compound & theory & remark & result \\
\hline
the reaction (CH3)3CNH* → (CH3)3CN* + H* on Si-terminated hexagonal MoSi2(10-11) & RPBE//rev-vdW-DF2 & - & forward activation barrier from the adsorbed reactant 0.93 eV \\
dissociation of adsorbed CH$_3$Cl into CH$_3$* and Cl* on Al-terminated θ-CuAl$_2$(001) & r²SCAN+rVV10//rev-vdW-DF2 & the same calculation in rev-vdW-DF2 missed its lab check & forward activation barrier from the adsorbed reactant 0.40 eV; transition-state level on the energy profile, with the gas-phase reactant as zero 0.06 eV \\
CHCH(O)CHC* → CCHCH(C)O* + H* on Ru(0001) & r²SCAN+rVV10//rev-vdW-DF2 & the same calculation in rev-vdW-DF2 missed its lab check & forward activation barrier from the adsorbed reactant 0.38 eV \\
reaction HF* → F* + H* on Mo/N-terminated β-Mo2N(001) & rev-vdW-DF2 & this method missed its lab check & forward activation barrier from the adsorbed reactant 0.06 eV; transition-state level on the energy profile, with the gas-phase reactant as zero -0.43 eV \\